formula; space group; system; functional; result
ilmenite-type zinc metagermanate; R-3; -1.5% (11-20) biaxial strain; GGA-PBEsol; mean atomic volume 9.8 Å³ per atom
C14H10N4S4; C2/m; [001] axis strained uniaxially by -3.6%; r2SCAN+D3(BJ); mean atomic volume 10.7 Å³ per atom
Fe7 Ru1; Fm-3m; -; GGA-PBEsol; mean atomic volume 10.5 Å³ per atom
Cu3 Ni2 Pt1; Amm2; +3.38% [001]/[100] shear strain; r²SCAN; "mean nearest-neighbor separation 2.478 Å; shortest center-to-vertex distance in the Pt coordination polyhedron 2.573 Å; longest Pt–neighbour distance in the first coordination sphere 2.635 Å"